First-principles data

Task: estimate the rVV10 result for CoS$_2$O$_6$F$_2$ (space group P$\bar{3}$, trigonal).
Answer: Voigt–Reuss–Hill shear modulus 16.63 GPa, Hill Young's modulus E$_H$ 40.42 GPa, elastic stiffness coefficient c$_{11}$ 56.65 GPa, elastic stiffness coefficient c$_{12}$ 9.44 GPa, elastic stiffness coefficient c$_{13}$ 14.96 GPa and elastic stiffness coefficient c$_{33}$ 28.74 GPa

Task: estimate the DFT-PBEsol result for SrCe$_2$Au$_6$Ge$_6$ (space group Fmmm, orthorhombic).
Answer: atomic volume 20.3 Å^3/atom

Q: What does rVV10 give for Zr2TiS3Se3 (space group Cm) (remark: doubtful: the gap is so narrow that the bands may be crossed or inverted)?
A: The theoretical minimum direct band gap is 0.261 eV.

Task: estimate the DFT (r2SCAN) result for Au replacing Si in β-NaFeO2-type MgSiN$_2$ (25% Au doping).
Answer: cell length a 5.589 angstrom, lattice parameter b 6.471 angstrom, c 5.009 angstrom and change in average atomic volume 6.609 %

Task: estimate the rVV10 result for triclinic AuTe2Cl (space group P1).
Answer: cell length a 4.070 angstrom, lattice parameter b 4.855 angstrom, c 6.571 angstrom, theoretical density 6.883 g/cm3, average nearest-neighbour interatomic distance 2.768 angstrom and ⟨d$_{NN}$⟩ for Cl 2.861 angstrom

Q: What does SevenNet-l3i5 (machine-learned potential) give for the (001) surface of LiO (space group Pnma) (15.4 Å film)?
A: The E$_{surf}$ is 0.58 J m⁻².

Q: What does DFT-PBEsol give for Pb replacing Ge in Sc$_2$GeSe$_4$ (space group I4$_1$/amd, tetragonal) (substituted fraction x = 1/4)?
A: The substitution energy E$_{sub}$ is -0.36 eV.

Q: What does AM05 give for a neutral missing O atom (site 2 of 4) in Lu$_2$Si$_2$O$_7$ (space group P4$_1$2$_1$2, tetragonal) (supercell size: 44 atoms, reference: pure elements) (remark: doubtful: it includes the strain energy of another functional's geometry)?
A: The E$_{form}$ is 6.15 eV.

Q: What does DFT (r2SCAN) give for LiFeSnPbO$_6$ (space group R3, rhombohedral) (remark: doubtful: the run may have ended in a false, metastable or unconverged electronic or spin state)?
A: The magnetic moment per atom is 0.13 μB per atom.

Q: What does DFT (r2SCAN) give for Ge replacing Ru in orthorhombic RuB$_2$ (substituted fraction x = 1/8)?
A: The cell length a is 2.882 angstrom, the lattice parameter b is 4.669 angstrom, the c is 4.027 angstrom, the average of the 8 shortest interatomic distances from the doping site is 2.216 angstrom and the change in average atomic volume is 0.767 %.

Q: What does HISS give for a (001) surface slab of Pb$_2$O$_3$ (thickness: approx. 9 Å)?
A: The IP is 6.01 eV.

Q: What does hybrid DFT (HSE06) give for Te substituting for Se in Ag2HgSnS2Se2 (space group C2) (1 in 8) (remark: doubtful: it includes the strain energy of another functional's geometry)?
A: The substitution energy E$_{sub}$ is 0.30 eV.

Task: estimate the DFT (r2SCAN) result for P replacing Cu in Cu$_3$AsS$_4$ (space group P$\bar{4}$3m, cubic) (substituted fraction x = 1/12).
Answer: average of the 4 shortest interatomic distances from the doping site 2.063 angstrom and change in average atomic volume 3.244 %

Q: What does BLYP give for Re substituting for Mn in Sc3Zr3MnSb2 (space group P-62m) (16.7% Re)?
A: The electronic DOS in a window of about ±0.4 eV centered on the Fermi energy is 1.115 states/eV per atom, the spin polarization near the Fermi level is 10.83 %, the total magnetization of the cell is 8.62 μ_B and the largest local spin magnetic moment μ$_{spin}$ is 1.931 μ_B.

Q: What does EAM (force field) give for FeCo4Pt (space group P6/mmm)?
A: The atomic volume is 11.6 Å^3/atom.

Task: estimate the r²SCAN+rVV10 result for Al replacing Zn in NiZnAs (space group F$\bar{4}$3m, cubic) (substituted fraction x = 1/8).
Answer: electronic DOS in a window of about ±0.4 eV centered on the Fermi energy 0.391 states/eV per atom

Task: estimate the DFT (r2SCAN) result for Pt$_8$CuAg (space group P4/m, tetragonal).
Answer: theoretical density 19.04 g/cm3, average nearest-neighbour interatomic distance 2.721 angstrom, cell length a 6.223 angstrom, c 3.902 angstrom, avg. distance from Cu to its 12 NNs 2.737 angstrom and avg. distance from Ag to its 12 NNs 2.810 angstrom

Task: estimate the MACE-MPA-0 (machine-learned potential) result for Sn5GeSe6 (space group C2/m).
Answer: lowest zone-centre optic mode frequency (negative when imaginary) -52.04 cm-1

Task: estimate the DFT-PBEsol result for the (001) face of NaInSi$_2$O$_6$ pyroxene (film thickness 5.1 Å).
Answer: theoretical minimum direct band gap 1.317 eV

Task: estimate the DFT (LDA) result for a (10$\bar{1}$0) surface slab of Na$_3$Ba$_3$As$_2$Bi (~7 Å thick, indexed on the ordered crystal's axes).
Answer: theoretical VBM–CBM gap 0.16 eV

Q: What does vdW-DF2 give for Cu substituting for Au in Fe2RhAu (space group P4/mmm) (1 in 8)?
A: The electronic DOS in a window of about ±0.4 eV centered on the Fermi energy is 0.922 states/eV per atom, the spin polarization near the Fermi level is -32.52 %, the total magnetization of the cell is 50.97 μ_B and the largest local spin magnetic moment μ$_{spin}$ is 2.775 μ_B.

Q: What does DFT (r2SCAN) give for a neutral Ga-on-Pd antisite in MgPdGa (space group P-6m2) (36-atom cell, from the pure elements) (remark: doubtful)?
A: The E$_{form}$ is 1.27 eV.

Q: What does hybrid DFT (HSE06) give for a neutral V vacancy (site 1 of 3) in HfV3O8 (space group Cm) (36-atom cell, from the pure elements) (remark: doubtful: it includes the strain energy of another functional's geometry)?
A: The E$_{form}$ is 5.42 eV.

Q: What does hybrid DFT (HSE06) give for a (010) surface slab of AgCo$_2$NiF$_8$ (~10 Å thick, indexed on the ordered crystal's axes) (remark: not the ground state)?
A: The magnetic moment per atom is 0.75 μB per atom.

Q: What does PBEsol+SOC give for Y replacing Np in fluorite NpO$_2$ (substituted fraction x = 1/8) (remark: doubtful: the moment doesn't fit the electron count, so bands are partly filled on this k-mesh)?
A: The total magnetization of the cell is 17.71 μ_B, the largest local spin magnetic moment μ$_{spin}$ is 2.630 μ_B and the largest magnitude of the atomic orbital moment μ$_L$ is 2.411 μ_B.

Task: estimate the SCAN result for a neutral missing Ag atom in LiSr$_2$AgO$_4$ (space group P4/mmm, tetragonal) (supercell size: 32 atoms, reference: pure elements) (remark: doubtful: it includes the strain energy of another functional's geometry).
Answer: E$_{form}$ 3.82 eV

Q: What does r²SCAN+SOC give for the (101) surface of Ca5Mg4Y (space group P4/mmm) (15.2 Å film)?
A: The work function φ is 3.08 eV.

Q: What does DFT (r2SCAN) give for Nb replacing Ta in Ta$_4$FeP (space group P4/mcc, tetragonal) (substituted fraction x = 1/16)?
A: The cell length a is 6.074 angstrom, the c is 5.075 angstrom, the average of the 15 shortest interatomic distances from the doping site is 2.992 angstrom and the change in average atomic volume is 0.068 %.

Task: estimate the hybrid DFT (HSE06) result for the (10$\bar{1}$0) face of Zr$_3$Ir$_2$RhGa$_3$ (space group P$\bar{6}$2m, hexagonal) (film thickness 18.6 Å).
Answer: work function φ 4.11 eV

Q: What does DFT (r2SCAN) give for Sr$_4$Cu$_3$Pd (space group Pm, monoclinic) (remark: doubtful: it includes the strain energy of another functional's geometry)?
A: The formation energy per atom is -0.22 eV atom⁻¹.

Q: What does DFT (r2SCAN) give for Br substituting for Te (3-fold site) in hexagonal Sb2Te (space group P-3m1) (1 in 12) (remark: doubtful: it includes the strain energy of another functional's geometry)?
A: The substitution energy E$_{sub}$ is -0.01 eV.

Task: estimate the BEEF-vdW result for In replacing Ag (8-fold site) in Mg$_5$Ag$_4$Cu (space group P4/mmm, tetragonal) (substituted fraction x = 1/16) (remark: doubtful: it includes the strain energy of another functional's geometry).
Answer: substitution energy E$_{sub}$ 0.51 eV